Calculated properties

| Formula | Symmetry | System | Method | Remark | Calculated widest gap near the Fermi level [eV] | Calculated gap between filled and empty levels [eV] |
|---|---|---|---|---|---|---|
| RuCd2C6N6 | P-31m | As incorporated on the N sublattice, As doping level: 5.56% | optB88-vdW | doubtful: the cell isn't fully relaxed | 2.160 | 2.160 |